| Formula | Symmetry | Case | Method | Remark | Result |
|---|---|---|---|---|---|
| amorphous In-Ga-Zn oxide (In:Ga:Zn = 1:3:2) | - | O atom (bonded to 1 In and 2 Ga; 3.65 Å from the defect) at interstitial H (charge +1; as a hydroxyl; nearest metals Ga at 2.5 Å, Zn at 2.7 Å, In at 2.8 Å, Ga at 3.4 Å and Ga at 3.4 Å) | LAK on r2SCAN geometries | such values missed their lab check; a learned potential made the glass | electric quadrupole coupling constant C_Q of the O-17 nucleus 5.72 MHz |
| free-standing HfO<sub>2</sub> slab (parent phase: polar orthorhombic Pca21, orientation: (001), cation layers: 6) | - | polar axis c, 1×2 cell, with 2 × (OH⁻ added on the positive face and H⁺ added on the negative face), doped with 1 Ce for Hf per 52 Å² cell, dopants in the outermost cation layer at the polarization's negative face | one-shot HSE06 on r2SCAN+rVV10 orbitals and geometries | not checked against measurements | solution energy (taking up fluorite CeO2 and giving off monoclinic HfO2) -0.480 eV per Ce |
| an extra Ru atom in amorphous W2N | - | relaxed from the largest voids, mean over sites | RPBE on r2SCAN geometries | the same calculation in r2SCAN missed its lab check; a learned potential made the glass; a lower path may be missing; single hops understate the barrier to diffusion | minimum single-hop barrier 1.66 eV; solution energy at the saddle point of the lowest-barrier hop, relative to bulk Ru 1.97 eV |
| Si(100)-(2×1) with H-Si-Si-H surface dimers (one H per dimer atom) | - | reaction Si-H* + Si(nPr)(OMe)3 → Si-OMe* + SiH(nPr)(OMe)2 (Si(nPr)(OMe)3 = trimethoxy(propyl)silane), 1.18 nm² cell | r2SCAN+rVV10 | this method missed its lab check on barriers | E<sub>TS</sub> − E<sub>IS</sub>, with the adsorbed state as initial state (IS) 1.24 eV; saddle-point energy relative to the isolated reactants 0.76 eV |
| Pt2Al3 | P-3m1 | 0.2 at.% excess Al | PBEsol + transition-state theory with r2SCAN vibrations | the same calculation in r2SCAN missed its lab check on diffusion in compounds; a lower path may exist | Arrhenius activation energy of the basal-plane mass-transport diffusion coefficient of complete formula units (not a tracer coefficient) at 300 °C 2.62 eV; log10 D of whole formula units (D in cm²/s, net transport, not tracer) at 100 °C, perpendicular to the c axis -39.1; log10 D of whole formula units (D in cm²/s, net transport, not tracer) at 300 °C, perpendicular to the c axis -26.8; log10 D of whole formula units (D in cm²/s, net transport, not tracer) at 400 °C, perpendicular to the c axis -23.3 |
| O interstitial near the amorphous HfO<sub>2</sub>/amorphous InGaZnO<sub>4</sub> interface | - | 1.8 Å into the amorphous HfO2 from interface 1, bonded to 3 Hf at charge +2, bonded to 1 Ga + 2 Hf + 1 In at charge -2 | HSE06 | one site in one model; a metastable level; the defect moves or rebonds away from this site; not converged with the cell's size; this method missed its lab check | E<sub>t</sub> − E<sub>v</sub> (+2/+1), a-InGaZnO<sub>4</sub> 2.07 eV; E<sub>C</sub> − E<sub>t</sub> (+2/+1, a-InGaZnO<sub>4</sub>) 0.56 eV; E<sub>t</sub> − E<sub>v</sub> (+2/+1), a-HfO<sub>2</sub> 1.75 eV; E<sub>C</sub> − E<sub>t</sub> (+2/+1, a-HfO<sub>2</sub>) 3.80 eV |
| CuAl2-type In<sub>2</sub>Ag | - | r2SCAN structure | r2SCAN + Boltzmann transport with a constant relaxation time | this method missed its lab check on Hall coefficients for a constant mean free path; the mean Hall coefficient's sign depends on the scattering that is assumed | normal Hall coefficient at 295 K (low field along a, negative for n-type conduction) -0.456 ×10⁻¹⁰ m³/C; weak-field ordinary Hall constant at 295 K for a c-axis field (positive if hole-like) -1.11 ×10⁻¹⁰ m³/C; directional mean of the ordinary Hall coefficient for ω<sub>cτ</sub> ≪ 1 at 295 K (R<sub>H</sub> < 0 for electrons) -0.673 ×10⁻¹⁰ m³/C |
| isolated neutral Cd–Bi atom pair | - | lowest electronic state found, relative to the separate atoms | scalar-relativistic MP2 | not checked against measurements; lacks spin-orbit coupling, which matters here | interaction energy at a separation of 2 Å 4.858 eV; interaction energy at a separation of 2.2 Å 2.112 eV; interaction energy at a separation of 2.4 Å 1.057 eV; interaction energy at a separation of 2.6 Å 0.386 eV; interaction energy at a separation of 2.8 Å 0.117 eV |
| subsurface S_i in Rh(111) | - | 1.8 S atoms/nm², most stable site 2.15 to 4.3 Å deep | rev-vdW-DF2 | - | S z-coordinate relative to the top atoms of the clean slab (positive towards vacuum) -3.14 Å; closest sulfur–rhodium contact distance 2.14 Å; QTAIM charge of S -0.12 e |
| β-silicon nitride | P6<sub>3</sub>/m, #176 | N on the Si site, net spin 1 μB at charge -4 and 0 μB at charge -5 | DD-r2SCAN | one charge is never the lowest (negative U); the same atoms are lower as another defect; an unsure charge correction; such barriers missed their lab check, and real ones can be far lower | classical electron-capture energy barrier from the crossing of the configuration-coordinate curves, initial charge -4 0.02 eV; Marcus barrier for electron capture in charge state -4 0.00 eV |
| asymmetric 43.1° grain boundary (3 -15 5)/(13 -9 3) (Σ37) in CsCl-type NiAl | - | - | RPBE | not checked against measurements | GBE 1.14 J m⁻² |
| polar o-Hf<sub>0.5</sub>Zr<sub>0.5</sub>O<sub>2</sub> co-doped with cation-site Y (6.25%) and anion-site F (3.12%) | - | stress-free, one quasi-random Hf15Zr15Y2O62F2 cell | PBEsol | not checked against measurements | a-axis lattice parameter 5.259 Å; b lattice parameter 5.052 Å; lattice constant c 5.082 Å |
| amorphous oxide with a metal composition of In:Ga:Zn = 3:1:2 | - | O atom (bonded to 2 In and 2 Zn; 2.85 Å from the defect) at interstitial H (charge -1; as H on metal; nearest metals Zn at 1.7 Å, In at 1.9 Å, In at 2.8 Å, Zn at 3.0 Å and Zn at 3.2 Å) | r2SCAN | such values missed their lab check; a learned potential made the glass; usually not the lowest form at this charge; includes a lasting rearrangement of the glass | electric quadrupole coupling constant C_Q of the O-17 nucleus 4.38 MHz; asymmetry parameter of the nuclear quadrupole interaction 0.34 |
| the gas-phase dissociative electron attachment e⁻ + AsH(SiH3) → As(SiH3)⁻ + H | - | - | PBE0-D3(BJ)//ωB97X-D3(BJ) | not checked against measurements | 0 K thermochemical threshold energy 1.31 eV |
| polar orthorhombic (Pca21) ZrO<sub>2</sub> with B on 6.25% of the cation sites and compensating vacancies on 1.56% of the O sites | - | stress-free, one quasi-random Zr30B2O63 cell, single domain, axis 1 the long one and 3 along the polarization as counted from fluorite | r2SCAN+rVV10 | not checked against measurements | elastic tensor component C<sub>44</sub> 71 GPa; elastic tensor component C<sub>55</sub> 76 GPa; elastic tensor component C<sub>66</sub> 107 GPa |
| wurtzite aluminum nitride | P6<sub>3</sub>mc, #186 | substitutional Cr impurity at the Al site | DD-RSH-CAM | this method missed its lab check on levels | zero-phonon line energy E<sub>ZPL</sub> for capture of an electron by the defect with charge +1 3.91 eV; Franck–Condon relaxation energy on electron trapping by the +1 charge state 1.07 eV; average phonon energy ⟨ħω⟩ for electron trapping at a defect of charge +1 97 meV; lower limit of the Huang-Rhys parameter for electron capture at q = +1 11.1; classical NMP barrier (e⁻ capture, initial charge state +1) 1.87 eV; PL band maximum ħω_max for radiative capture of a CBM electron in charge state +1 2.83 eV |